Task: estimate the DFT (r2SCAN) result for the (110) surface plane of CaYAgZn (P4mm) (CaYAgZn-terminated, with CaYAgZn beneath).
Answer: surface energy 0.9 J m-2

Q: What does r2SCAN+rVV10 give for the (101) surface plane of K2SeBr6 (P4/mnc) (Br-terminated, with KBr beneath)?
A: The surface energy is 0.2 J m-2.